* RhAl (Pm-3m), Os migration by the vacancy mechanism, on Rh's site, paired with a vacancy of Rh: r2SCAN meta-GGA (remark: this method missed its lab check) activation energy of diffusion at a fixed vacancy concentration 4.86 eV
* amorphous SiOₓ with x = 1.75 (modelled as Si40O70), reaction Si-Si + NH3 → Si-NH2 + H-Si of one molecule with one Si-Si bond, at one 2.31 Å bond picked as typical, with the attacked Si bonded to 3 O and 1 Si, and the leaving Si to 3 O and 1 Si at angles of 104°, 112° and 113° to the bond: r2SCAN+rVV10 (remark: barely checked against measurements; the glass is a bond-switching model; other bonds change too; probably about 0.2 eV too low, to judge by coupled cluster on molecules) transition-state energy (relative to the free gas and the empty glass) 3.28 eV
* amorphous InGaZnO₄ with 6.9×10¹⁴ OH/cm², reaction O-H* + O-Zr(NEtMe)3* → (O)2Zr(NEtMe)2* + HNEtMe (later ligand exchange; following O-H* + Zr(NEtMe)4 → O-Zr(NEtMe)3* + HNEtMe; the grafted Zr is bonded to one O and one OH of the surface), surface supercell of 1.16 nm²: r2SCAN+rVV10 (remark: this method missed its lab check on barriers; a higher saddle may lie on the way; may be largely strain; one patch of a glass that a learned potential made; other bonds change too; the forward barrier counts from a state in which a bond has already changed; the saddle covers only a later part of the step; the saddle may be that of another motion) overall barrier (largest rise from any state to a later one, desorption included) 0.98 eV
* adsorbed palladium cluster of 3 atoms on clean InP(110), lowest energy found, reactions with the surface allowed: r2SCAN+rVV10 (remark: this method missed its lab check; it reacts with the surface, and a lower structure may well be missing; this method wrongly makes the bulk metal magnetic) energy per atom relative to the bulk metal 0.31 eV
* α-cristobalite SiO2(101) with 4.9 single silanols per nm², band of the antisymmetric deformation of CH3 bonded to N (mixed with the umbrella of CH3 bonded to N; 12 modes per cell) at the reacting site after the step La-O-H* + Hf(NMe2)4 → La-O-Hf(NMe2)3* + HNMe2 (earlier: LaCp3 binds at O-H and loses Cp as CpH, then H2O replaces the grafted group's Cp with OH, releasing CpH (twice)), 1.6 nm² cell: r2SCAN+rVV10 (remark: such values missed their lab check in r2SCAN+rVV10; other bonds also changed, which the equation doesn't show; the product may have lower forms) harmonic wavenumber (intensity-weighted mean) 1481 cm-1, harmonic wavenumber with D in place of H 1064 cm-1
* pristine TiN(100) surface, reaction B2H6 → H* + B2H5* (dissociative adsorption), surface supercell of 1.16 nm²: r2SCAN+rVV10 (remark: not checked against measurements) adsorption energy before reaction (negative if bound) -0.53 eV, reaction energy (from the separated reactants to the product) 0.57 eV
* gas-phase RuCl₄ + CH₃ → RuCl₃ + CH₃Cl abstraction transition state, quartet spin surface: ωB97X-D3(BJ) magnitude of the imaginary frequency 446 cm-1, Ru-C distance (additional bond between the two reactants) 2.43 Å, Ru-C Mayer bond order (additional bond between the two reactants) 0.50, total Hirshfeld charge on the first reactant's atoms -0.23 e, net spin population on the first reactant's atoms 3.09
* pristine (0001) facet of β-phase Si₃N₄, surface Si atom (bonded to 3 N, and to N of the adsorbate; 0.2 Å below the adsorbate-free surface's top heavy atom; one of 2 alike) beside reacted SiH2(NHtBu)2 (split into C8H19N2Si (on N and Si), H (on Si) and 2 × H (on N)), adsorbed at a surface density of 0.67 × 10¹⁴ per cm²: r2SCAN on r2SCAN+rVV10 geometries (remark: the surface is metastable, as it has a lower form; other products may be lower) Bader charge of Si (ground state) 3.06 e, Bader charge of Si (with the core hole, counting its charge) 2.96 e, range of the initial-state Si 2p3/2 shifts over the like atoms (highest less lowest) 0.27 eV
* a free-standing (11-20) film of 6 cation layers cut from α (corundum, R-3c) Al2O3, indexed on a 4.8 × 4.8 × 13.0 Å cell, with 1 × (O replaced by 2 Cl) on each face per 36 Å² cell: one-shot HSE06 on r2SCAN+rVV10 orbitals and geometries (remark: not checked against measurements) surface energy (mean of both faces, relative to the crystal and free HCl and H2O at 0 K) 1.5 J/m2, energy relative to the bulk α (corundum, R-3c) phase and free HCl and H2O at 0 K 277.4 meV per cation, energy change from the bare film (per O replaced by 2 Cl, taking up HCl and giving off H2O, negative if favorable) -1.390 eV, change in ionisation energy from the bare film (from the bulk band edge, mean of both faces) -0.49 eV
* interstitial H in amorphous In2O3 (in cells of 150 atoms), mean value over samples: DD-PBE0 + transition-state theory with r2SCAN prefactors (remark: a learned potential made the glass; the activation energy is too high, to judge by measurements on In-Ga-Zn oxides) log10 of the defect's diffusivity in cm²/s (charge +1, at 100 °C) -18.5, log10 of the defect's diffusivity in cm²/s (charge +1, at 200 °C) -14.9, log10 of the defect's diffusivity in cm²/s (charge +1, at 300 °C) -12.5, log10 of the defect's diffusivity in cm²/s (charge +1, at 400 °C) -10.9
* the reaction SiH3CH3* → CH3* + SiH3* on Ru/Si-terminated CsCl-type RuSi(110) precovered with 13.4 O per nm², 0.97 nm² cell: optB88-vdW//rev-vdW-DF2 (remark: the same calculation in rev-vdW-DF2 missed its lab check on clean surfaces' barriers; the layer has a lower arrangement that the search missed; the surface itself rearranges; counts from the reactant's rearranged layer; the top may be too high, as its layer is in a higher form than the reactant's; may include a further rebuilding of the surface; it binds differently on the clean surface) energy of the transition state less that on the clean surface, both relative to the gas 3.61 eV
* the transition state in the aqueous cleavage of the Zr-O bond of Zr(OH)3-OZr(OH)3 (a cluster model of ZrO2) by water, 6 further explicit waters, in pure water, hydrolysis; at this point: Zr-O breaks: B3LYP-D4/C-PCM Zr-O distance (bond to the leaving group) 3.191 Å, magnitude of the imaginary frequency 67 cm-1
* cubic ZrC (Fm3̄m, cubic), Zn diffusing interstitially: RPBE on r2SCAN geometries (remark: not checked against measurements) migration barrier (in all three dimensions) 1.42 eV, solution energy at the highest saddle (against bulk Zn) 7.16 eV
* reaction Ni(CH2CHCH2)(Cp)* → Ni(cyclo[CCHCHCHCH])(CH2CHCH2)* + H* on Ni-terminated δ-Ni2Si(100) (axes b < a < c) precovered with 7.6 H per nm², A = 1.05 nm²: rev-vdW-DF2 (remark: the layer rearranges into a higher form than its reference, and a lower one may exist; DFT didn't follow the whole path) C-H distance in the transition state (breaking bond) 1.87 Å, magnitude of the transition state's imaginary frequency (rigid slab) 556 cm-1, net Bader charge on the adsorbate in the transition state -0.55 e, zero-point correction to the forward barrier -0.16 eV
* gas-phase dissociation CrO2Et2 → Cr(O)Et2 + O: B2GP-PLYP-D3(BJ)//ωB97X-D3(BJ) (remark: not checked against measurements; the double hybrid and the other functionals disagree; spin-contaminated) bond dissociation energy at 0 K 6.61 eV
* reaction Mo(CH2CHCH2)Cp(CO)2* + O* → Mo(CH2CHCH2)Cp(CO)* + CO2* on Mo(321) precovered with 10.8 O per nm², A = 1.67 nm²: RPBE//rev-vdW-DF2 (remark: the barrier may be far too high, as the path may not begin at the reactant's lowest pose; the layer rearranges into a higher form than its reference, and a lower one may exist; the clean surface was searched harder than the layer; only an estimate, as no saddle converged; it binds differently on the clean surface; the clean surface's cell may differ in width) energy of the transition state less that on the clean surface, both relative to the gas 4.39 eV
* (Bi, Ta) co-doped anatase TiO₂ (1 Bi_Ti + 1 Ta_Ti in 16 f.u.), minimum-energy configuration among those examined, symmetry P1, at zero applied stress, ideal anatase axes ordered a ≤ b: DFT-LDA (remark: not checked against measurements) lattice constant a 3.750 Å, lattice constant b 3.772 Å, lattice constant c 9.841 Å, volume per formula unit 34.81 Å³, largest deviation of a cell angle from 90° 0.2 degrees
* gaseous TeBr3, name: tellurium tribromide: binary-encounter-Bethe (BEB) theory on G0W0 levels//ωB97X-D3(BJ) (remark: not checked against measurements) electron-impact ionization rate coefficient (Maxwellian electrons, kT = 2 eV) 7.9e-16 m³/s, electron-impact ionization rate coefficient (Maxwellian electrons, kT = 3 eV) 6e-15 m³/s, electron-impact ionization rate coefficient (Maxwellian electrons, kT = 5 eV) 3.5e-14 m³/s, electron-impact ionization rate coefficient (Maxwellian electrons, kT = 10 eV) 1.6e-13 m³/s
* Ge dangling bond back-bonded to three Ge atoms near the GeO₂/Ge(001) interface, 1.5 Å into the Ge from interface 2, total charge 0, reaction: Ge-H + H2O → Ge-OH + H2: RPBE + transition-state theory with a kT/h prefactor (remark: one path at one site in one model; the products have a lower arrangement; not checked against measurements) log10 of the zero-point-corrected reverse rate per second (at 125 °C) -2.5, log10 of the zero-point-corrected reverse rate per second (at 400 °C) 4.0
* the transition state in the aqueous cleavage of the Ge-Ge bond of GeH2(GeH3)-GeH3 (a cluster model of germanium) by HF2⁻, 1 further explicit water, etchant at 1 mol/L, direct path with no adduct; at this point: 2 Ge-F bonds form, Ge-Ge breaks and H transfer: ωB97M-V/SMD//B3LYP-D4 intrinsic atomic orbital charge on the central Ge 0.73 e, intrinsic atomic orbital charge on the leaving Ge -0.28 e
* reaction C6H6* → cyclo[CCHCHCHCHCH]* + H* on Mo/Si-terminated tetragonal MoSi2(110): RPBE//rev-vdW-DF2 (remark: not checked against measurements) reaction energy (each species adsorbed separately) 0.61 eV
* additional N atom in a-Ru₃₇Ta₃₇N₂₆, in one cell, at the most stable site, with nearby atoms Ru 2.00, Ta 2.04, Ta 2.05, Ta 2.06 Å away: r2SCAN meta-GGA (remark: a learned potential made the glass) Bader charge of N -1.44 e, rough partial volume of N 5.3 Å³, largest displacement of a host atom (one of Ru) 0.61 Å
* beta-Ga2O3 (C2/m), Ti on Ga's site next to a vacancy of Ga, charge -2, on the Ga site with 4 O at 1.84 to 1.87 Å, atom: O with 3 Ga at 1.89 to 1.94 Å, 2.0 Å from the defect: PBEsol ΔSCF on r2SCAN geometries (remark: such values missed their lab check) core-level O 1s binding-energy shift (relative to the same site in the perfect crystal) -1.84 eV, core-level O 1s binding-energy shift (relative to the mean over O's sites in the perfect crystal) -1.73 eV
* zinc-blende-type GaN alloyed with Zn and Sn at cation fractions of 4.17% and 4.17%, respectively, relaxed lattice parameters and positions (zero stress), one Ga₄₄Zn₂Sn₂N₄₈ SQS, no configurational averaging: HSE06 on r2SCAN+rVV10 geometries (remark: this method missed its lab check) calculated band gap (counting any defect levels) 2.3 eV
* diamond (C), Be_C-Cᵢ complex, charge -1, spin 1/2, about C1 symmetry, nucleus: C with 4 C at 1.48 to 1.56 Å, 2.05 Å from the atom with the most spin: r2SCAN on HSE06 geometries (remark: this charge is never the stable one; in a test radical the isotropic part was over 25% off the all-electron value) isotropic ¹³C hyperfine coupling a 52.7 MHz, axial ¹³C hyperfine coupling b (A∥ = a + 2b) 3.54 MHz
* the product complex of the gas-phase abstraction SiH2I2 + NH2 → SiHI2 + NH3, doublet: r2SCAN-D4//ωB97X-D3(BJ) (remark: not checked against measurements) enthalpy at 298 K relative to the separated reactants -117.5 kJ/mol
* amorphous In-Zn oxide (In:Zn = 2:1), In atom (bonded to 5 O; 3.34 Å from the defect) at interstitial H (charge -1; as H on metal; nearest metals Zn at 1.6 Å, Zn at 1.7 Å, In at 2.9 Å, In at 3.3 Å and Zn at 3.6 Å): HSE06 on r2SCAN geometries (remark: such values missed their lab check, which had only other elements; a learned potential made the glass; usually not the lowest form at this charge; includes a lasting rearrangement of the glass) quadrupole coupling C_Q of ¹¹⁵In -301 MHz
* GaN(101̄0) with NH₂ and H coadsorbed one per site on all first-layer Ga and N atoms respectively, band of the bend of NH bonded to three Ga (the higher in wavenumber of 2 such; one mode per cell) at the reacting site before the step N-H* + HfCl4 → N-HfCl3* + HCl, simulation cell of 1.0 nm²: rev-vdW-DF2 harmonic wavenumber 1025 cm-1
* 4H-SiC, B_Si-S_C complex, 4H polytype, charge 0, spin 1/2, on the hexagonal site of C and the hexagonal site of Si, about Cs symmetry, nucleus: Si with 4 C at 1.88 to 1.90 Å, 2.83 Å from the atom with the most spin: DD-PBE0 on HSE06 geometries (remark: the cell is far too small for this state; sensitive to the k-mesh; the isotropic part lacks core polarization) isotropic ²⁹Si hyperfine coupling a 4.20 MHz, axial ²⁹Si hyperfine coupling b (A∥ = a + 2b) -1.97 MHz
* non-crystalline Ga-Zn oxide of metal composition Ga:Zn = 1:1, Ga atom (with a share of the trapped electrons; neighbours O at 1.87, 1.88 and 1.95 Å; nearest metal Zn at 2.39 Å; 1.68 Å from the defect) at an O vacancy (charge 0; the missing O was bonded to 2 Ga and 1 Zn; nearest metals Ga at 1.7 Å, Zn at 1.9 Å, Ga at 2.9 Å, Ga at 3.0 Å and Ga at 3.6 Å): HSE06 on r2SCAN geometries (remark: such values missed their lab check; a learned potential made the glass; includes a lasting rearrangement of the glass) quadrupole coupling C_Q of ⁷¹Ga 22.2 MHz, field-gradient asymmetry η 0.87
* individual Si atom on a suspended single-layer h-BN membrane with an isolated boron monovacancy: r2SCAN+rVV10 (remark: only between two bound sites, not for getting free; leaving the opening costs more) zero-point correction to the barrier to pass through the sheet from where it lands -0.01 eV
* cubic Ni₃Si (Pm3̄m, cubic), P diffusing interstitially, kick-out path with P replacing Ni, in 1 bar P2, treated as a dilute solid solution with no compound precipitation: r2SCAN+rVV10 + harmonic transition-state theory on rescaled r2SCAN geometries and vibrations (remark: not checked against measurements; the small cell strains the interstitial, raising its energy; the small cell strains the saddle, raising its energy; one saddle of the network is mostly a move of host atoms, with an assumed prefactor; one hop wasn't confirmed by a DFT saddle, so a barrier may be higher) log10 of the permeability in atoms/(m s) (100 °C) -16.4, log10 of the permeability in atoms/(m s) (400 °C) -1.3, log10 of the permeability in atoms/(m s) (800 °C) 5.7